Simulation summary

orthorhombic MnAuCsTe2 (space group Cmme, No. 67), ↑↑↓ spin order
functional: DFT-r2SCAN
total magnetic moment per atom: 0.33 Bohr magnetons per atom

monoclinic ordered RuAs1.5P0.5 (space group Pm, No. 6)
functional: DFT (LDA)
remark: doubtful: it includes the strain energy of another functional's geometry
ΔH_f: -0.47 eV atom⁻¹

cubic Fe2Ba2O7 (space group Fd-3m, No. 227)
functional: PET-OMat-S (machine-learned potential)
remark: without LO-TO splitting
top zone-centre optical mode: 393 cm^-1

Ca2Ag2CuNi7 (space group Pm)
functional: DFT-PBEsol
ΔH_f: -0.06 eV atom⁻¹